Calculated properties

orthorhombic Ta$_{2}$Ir$_{5}$Co in No. 38, ε$_{biax}$ = +0.5% in the (001) plane; PBEsol; density of states within about 0.2 eV of the Fermi level: 0.468 states/eV per atom; energy relative to the unstrained cell: 1.450 meV/atom; mean in-plane stress, positive in tension: 3.371 GPa